{"formula": "Ba2ZnP2", "sg": "No. 72", "xc": "r²SCAN", "energy to give off solid Zn [eV per Zn atom]": 0.59, "mass that the first step gives off as Zn [%]": 16.3}
{"formula": "Zn2AuInO4", "sg": "P63/mmc", "xc": "r²SCAN", "energy to give off solid Zn [eV per Zn atom]": 2.92, "mass that the first step gives off as Zn [%]": 12.9}
{"formula": "Rh4Zn3Sn", "sg": "R-3m", "xc": "r²SCAN", "energy to give off solid Zn [eV per Zn atom]": 0.93, "mass that the first step gives off as Zn [%]": 9.0}
{"formula": "RhPdZn2", "sg": "No. 225", "xc": "r²SCAN", "energy to give off solid Zn [eV per Zn atom]": 1.00, "mass that the first step gives off as Zn [%]": 28.8}
{"formula": "KZnGaP2", "sg": "I-4m2", "xc": "r²SCAN", "remark": "the crystal is unstable", "energy to give off solid Zn [eV per Zn atom]": 0.16}